{"compound": "single palladium adatom on the fluorine-terminated (111) surface of silicon (one fluorine atom per top-layer atom)", "method": "r2SCAN+rVV10", "remark": "the saddle lies beneath the surface; an idealized termination", "nearest Si neighbor distance in the transition-state geometry of the most favorable hop [Å]": 2.35, "height above the topmost atom of the clean surface at the saddle point of the lowest-barrier hop [Å]": -3.54, "abs(ms) of the adatom from Hirshfeld partitioning, saddle point of the lowest-barrier hop [Bohr magnetons]": 0.00}
{"compound": "bare Ru(0001)", "system": "band of the Ru-C stretch of CH bonded to two C and Ru (mixed with the skeletal bend at CH bonded to two C and Ru; the higher in wavenumber of 2 such; one mode per cell) at the reacting site after the step RuCp2 → Ru(C5H5)* + C5H5*, 1.0 nm² cell", "method": "r2SCAN+rVV10", "remark": "not checked against measurements; the product may have lower forms", "infrared intensity I⊥ (per cell, field perpendicular to the surface plane) [km/mol]": 0.0}
{"compound": "ZrSi₂", "space_group": "Cmcm", "system": "Bi solute, Δμi ≤ 0 and vacancy E_f ≥ 0 as the only bounds on the rich limits, no limits from other compounds", "method": "r²SCAN", "remark": "this method missed its lab check", "equilibrium activation energy for diffusion by the Si vacancy mechanism, relative to its most stable site (Zr-rich limit) [eV]": 0.68, "activation energy for Si-vacancy-mediated diffusion at equilibrium under Si-rich conditions, referenced to the most stable site [eV]": 1.47}
{"compound": "amorphous silicon oxycarbide with 9% C and no H (modelled as Si42C10O64)", "system": "reaction Si-C + HBr → Si-Br + H-C of one molecule with one Si-C bond, at one 1.89 Å bond picked as typical, with the attacked Si bonded to 3 O and 1 C, and the leaving C to 4 Si at angles of 107°, 114° and 117° to the bond", "method": "rev-vdW-DF2 on r2SCAN+rVV10 geometries", "remark": "the same calculation in r2SCAN+rVV10 missed its lab check on reaction energies; the glass is a bond-switching model; the molecule splits at another bond first", "ΔEr with respect to the isolated gas molecule and the empty glass host (exothermic if < 0) [eV]": 2.38}
{"compound": "a single Pd adatom at an A step (with a square microfacet) of Au(111)", "method": "transition-state theory on RPBE with r2SCAN+rVV10's prefactor", "remark": "the same calculation in r2SCAN+rVV10 missed its lab check on barriers", "periphery-diffusion hopping rate per path along the foot of the step at 25 °C [s⁻¹]": 6400, "periphery-diffusion hopping rate per path along the foot of the step at 100 °C [s⁻¹]": 370000, "periphery-diffusion hopping rate per path along the foot of the step at 250 °C [s⁻¹]": 3.7e+07, "periphery-diffusion hopping rate per path along the foot of the step at 400 °C [s⁻¹]": 4.9e+08}
{"compound": "dried amorphous SiO2, with strained, exposed Si and 1.4 free OH per nm²", "system": "surface O atom (bonded to 2 Si, and to Zr of the adsorbate; 0.6 Å below the adsorbate-free surface's top heavy atom) beside intact adsorbed Zr(NEtMe)4, coverage 0.69 per nm²", "method": "r2SCAN on r2SCAN+rVV10 geometries", "remark": "one small patch, and a learned potential made the glass; the surface is metastable, as it has a lower form; at best metastable, as a reacted form is lower", "net Bader charge of the oxygen atom in the ground state [e]": -1.59, "q_Bader(O) with the core hole (hole charge included) [e]": -0.94}
{"compound": "baddeleyite-type HfO₂", "system": "complex of substitutional aluminum on the hafnium site and substitutional yttrium on the hafnium site (Al_Hf–Y_Hf), charge -1, spin 1/2, about C1 symmetry, nucleus: O with 3 Hf at 2.10 to 2.15 Å and 1 O at 2.17 Å, 2.17 Å from the atom with the most spin", "method": "r2SCAN on HSE06 geometries", "remark": "this charge is never the stable one", "electric quadrupole interaction constant eQV_zz/h of O-17 [MHz]": -5.86, "net unpaired spin inside the atomic Voronoi polyhedron [electrons]": 0.425}
{"compound": "a-SiO₂ with OH:Si = 1:6 (Si₃₆O₇₅H₆ cell)", "system": "reaction Si-OH + HBr → Si-Br + H2O of one molecule with one Si-OH bond, scissile bond 1.61 Å, one site picked for a low-lying TS, Si reaction center bound to 4 O, departing O bound to 1 H and 1 Si at 125° from the scissile bond", "method": "r2SCAN+rVV10", "remark": "this method missed its lab check on reaction energies; the glass is a bond-switching model", "reaction free energy ΔG (T = 25 °C, p = 1 bar for each gas, byproduct desorbed into the gas) [eV]": 0.63, "reaction free energy ΔG (T = 400 °C, p = 1 bar for each gas, byproduct desorbed into the gas) [eV]": 0.61, "reaction free energy ΔG (T = 900 °C, p = 1 bar for each gas, byproduct desorbed into the gas) [eV]": 0.61}
{"compound": "Rh(CH₂CHCH₂)(CH₂CHCH)* → Rh(CH₂CHCH₂)* + CH₂CHCH* on the Al/Rh-terminated RhAl(110) surface with 11.9 preadsorbed Al atoms/nm²", "system": "surface cell area 1.01 nm²", "method": "RPBE//rev-vdW-DF2", "remark": "DFT didn't follow the whole path", "activation energy from the adsorbed reactant [eV]": 0.40, "reverse activation barrier from the separately adsorbed products [eV]": 1.94}
{"compound": "4H-SiC", "system": "complex of substitutional titanium on the silicon site and interstitial carbon (Ti_Si–Cᵢ), 4H polytype, charge +1, spin 1/2, on the quasi-cubic site of Si, about Cs symmetry, nucleus: C with 3 Si at 1.84 to 1.86 Å and 1 Ti at 2.02 Å, 2.89 Å from the atom with the most spin", "method": "r2SCAN on HSE06 geometries", "remark": "this charge is never the stable one", "net unpaired spin inside the atomic Voronoi polyhedron [electrons]": 0.054}
{"compound": "monoclinic ZrO2(010) between TiN(001) electrodes with 5.5 more O per nm²", "system": "added O atom (bonded to 3 Zr at 2.08 to 2.10 Å; 4.3 Å into the monoclinic ZrO2(010) from the electrode's outer plane) at interstitial O (4.3 Å into the monoclinic ZrO2(010) from the electrode's outer plane) in a stack", "method": "r2SCAN ΔSCF", "remark": "atoms' shifts narrowly missed their lab check; one small model of the interface; includes a wider rearrangement of the stack; the oxide's binding energies are probably too high", "O 1s BE (vs. EF, calibrated to one measured line) [eV]": 530.47}
{"compound": "the aqueous cleavage of the Si-Ge bond of Si(GeH3)(OH)2-GeH3 (a cluster model of SiGe) by HF", "system": "6 further explicit waters, etchant at 1 mol/L, associative path", "method": "PBE0-D3(BJ)/SMD//B3LYP-D4", "remark": "this method missed its lab check", "G_rel of the reactant complex (RC) at 25 °C, with the infinitely separated reactants set to zero [kJ mol⁻¹]": 12.1, "activation free energy from the separated reactants to the first transition state (Si–F bond formation) at 25 °C [kJ mol⁻¹]": 57.6, "Gibbs free energy of the first intermediate (adduct) relative to the separated reactants at 25 °C [kJ mol⁻¹]": 45.1, "G_rel(TS2) at 25 °C (Si–Ge bond rupture, isolated reactants = 0) [kJ mol⁻¹]": 50.1, "Gibbs energy of the 2nd intermediate with respect to the infinitely separated reactants at 25 °C (bond ruptured, new group attached to the centre) [kJ mol⁻¹]": 30.6, "G(TS3, H transfer) − G(isolated reactants) at 25 °C [kJ mol⁻¹]": 35.6}
{"compound": "amorphous In-Ga-Zn oxide (In:Ga:Zn = 3:1:1)", "system": "O atom (bonded to 3 In; 3.68 Å from the defect) at interstitial H (charge -1; as a hydroxyl; nearest metals Zn at 2.4 Å, In at 2.6 Å, Ga at 2.6 Å, In at 2.7 Å and In at 2.9 Å)", "method": "HSE06 on r2SCAN geometries", "remark": "such values missed their lab check; a learned potential made the glass; metals trap two of the electrons, and in HSE06 such forms are almost never as stable as charge +1; includes a lasting rearrangement of the glass", "nuclear quadrupole coupling constant C_Q of ¹⁷O [MHz]": 4.94}
{"compound": "Ga₂O₃ in the amorphous phase", "system": "O atom (bonded to 3 Ga; 2.63 Å from the defect) at interstitial H (charge -1; as H on metal; nearest metals Ga at 1.6 Å, Ga at 2.3 Å, Ga at 3.0 Å, Ga at 3.1 Å and Ga at 3.2 Å)", "method": "LAK on r2SCAN geometries", "remark": "such values missed their lab check; a learned potential made the glass; usually not the lowest form at this charge", "nuclear quadrupole coupling constant C_Q of ¹⁷O [MHz]": -3.23}
{"compound": "2H-MoS₂", "space_group": "P6₃/mmc", "system": "complex of substitutional fluorine on the sulfur site and substitutional nitrogen on the sulfur site (F_S–N_S), 2H polytype, at the measured lattice, charge -1, Cs symmetry, local vibrational mode: the highest of 5", "method": "RPBE", "harmonic frequency ω [cm^-1]": 583}
{"compound": "Si at the Σ9 (114)[1-10] symmetric tilt grain boundary in bcc W", "system": "occupying W lattice sites, 4.69 solutes per nm²", "method": "r²SCAN", "shortest Si–W interatomic distance [Å]": 2.53, "Bader charge on the silicon solute [e]": -0.55, "GB expansion along the plane normal, referenced to the clean GB [Å]": -0.33}
{"compound": "Cl abstraction from adsorbed SiCl₃N(C(CH₃)(NCH(CH₃)₂))(CH(CH₃)₂) to give adsorbed SiCl₂N(C(CH₃)(NCH(CH₃)₂))(CH(CH₃)₂) and adsorbed Cl on the Ni/Si-terminated NiSi(010) surface (axes b < a < c)", "method": "harmonic transition-state theory on rev-vdW-DF2", "remark": "this method missed its lab check on barriers; a lower, chelated state may have been missed", "base-10 logarithm of the forward reaction rate constant in s⁻¹ at 200 °C": 6.3, "base-10 logarithm of the forward reaction rate constant in s⁻¹ at 300 °C": 7.3, "base-10 logarithm of the forward reaction rate constant in s⁻¹ at 400 °C": 8.1}
{"compound": "Si-Si bond scission of SiH₃-SiH₃ by water in aqueous solution (silicon cluster model)", "system": "no further explicit waters, etchant at 1 mol/L, direct path with no adduct", "method": "LC-ωPBE-D3(BJ)/SMD//B3LYP-D4", "remark": "this method missed its lab check; a structure keeps a stray imaginary mode", "G_rel of the reactant complex (RC) at 25 °C, with the infinitely separated reactants set to zero [kJ mol⁻¹]": 10.4}
{"compound": "gas-phase abstraction Pt(acac)2 + Cl → Pt(CH₃C(O)CHC(CH₂)O)(acac) + HCl", "system": "acac: acetylacetonate", "method": "ωB97X-D3(BJ)", "entropy of activation at 298 K with respect to the free reactants (doublet channel, 1 bar standard state) [J/(mol K)]": -105.7, "ZPE contribution to ΔH‡ relative to the separated reactants on the doublet surface [kJ mol⁻¹]": -18.2}
{"compound": "Cu diffusion along the coincidence interface of Rh(111) with Si-terminated 3C-SiC(111)", "system": "coincidence-site match of 4:3 surface cells, θ = 30°, SiC strain 0.7%, 0.7%", "method": "RPBE", "remark": "the same calculation in r2SCAN missed its lab check; an idealized interface", "migration energy of the Cu–vacancy pair on Rh sites along [-101] [eV]": 1.37, "migration energy of the Cu–vacancy pair on Rh sites along [1-21] [eV]": 1.37}
{"compound": "amorphous 1:1:2 indium-gallium-zinc oxide", "system": "Ga atom (neighbours O at 1.87, 1.91 and 1.91 Å; nearest metal Zn at 2.89 Å; 3.44 Å from the defect) with the most spin in its sphere at an O vacancy holding one H (charge 0; as H on metal; the missing O was bonded to 2 Ga and 1 Zn; nearest metals Ga at 1.5 Å, Zn at 2.0 Å, In at 3.0 Å, Zn at 3.2 Å and Zn at 3.3 Å)", "method": "HSE06 on r2SCAN geometries", "remark": "a learned potential made the glass; this form is never the stable one in HSE06", "Ns↑ − Ns↓ in the atom's PAW sphere [electrons]": 0.175, "on-site p spin magnetisation within the PAW radius [electrons]": 0.118, "nd↑ − nd↓ in the atom's PAW sphere [electrons]": 0.008}
{"compound": "a single Cu adatom at an A step (with a square microfacet) of Pd(111)", "method": "transition-state theory on RPBE with PBEsol's prefactor", "remark": "the same calculation in r2SCAN+rVV10 missed its lab check on barriers; the slab's magnetism may be an artefact", "hopping rate per path for step descent at 25 °C [s⁻¹]": 240000, "hopping rate per path for step descent at 100 °C [s⁻¹]": 6.1e+06, "hopping rate per path for step descent at 250 °C [s⁻¹]": 2.4e+08, "hopping rate per path for step descent at 400 °C [s⁻¹]": 1.9e+09}
{"compound": "a free-standing (001) film of 4 cation layers cut from polar orthorhombic (Pca21) Hf0.5Zr0.5O2", "system": "polar axis c, Hf and Zr in alternate planes, with 2 H2O taken up on each face per 26 Å² cell", "method": "one-shot HSE06 on r2SCAN+rVV10 orbitals and geometries", "remark": "the same calculation in r2SCAN+rVV10 missed its lab check; includes the effect of the field from its faces' net charge; it may have no barrier to the lower form; rough, as the bare film leaves this phase; only metastable", "reaction energy per H₂O taken up by the bare film (negative if exothermic) [eV]": -1.045}
{"compound": "bixbyite In₂O₃", "space_group": "Ia-3", "system": "substitutional rhodium on the indium site (Rh_In), charge +2, spin 1, on the In site with 6 O at a mean 2.18 Å, about Ci symmetry, nucleus: In with 6 O at 2.10 to 2.27 Å, 3.87 Å from the atom with the most spin, mean of 2 alike", "method": "HSE06", "remark": "the isotropic part lacks core polarization", "smallest-magnitude principal value of the ¹¹⁵In hyperfine tensor [MHz]": -19.4, "indium-115 hyperfine tensor eigenvalue with the second-largest absolute value [MHz]": -22.7, "largest-magnitude principal value of the ¹¹⁵In hyperfine tensor [MHz]": -22.8}